the reaction Si2H6* → 2 SiH3* on Mo(110) precovered with 7.1 F per nm², 1.12 nm² cell
functional: harmonic transition-state theory on r2SCAN+rVV10//rev-vdW-DF2
remark: the same calculation in rev-vdW-DF2 missed its lab check on clean surfaces' barriers; the layer rearranges into a higher form than its reference, and a lower one may exist; an adsorbed state may be short-lived; further bonds break past the saddle
base-10 logarithm of the per-site reverse rate constant in s⁻¹ at 300 °C and unit coverages: -2.1